Simulation summary

compound; space group; method; remark; hole eff. mass (directional harmonic avg.) [m_0]
lithium selenate; #14; PBEsol; doubtful; 8.546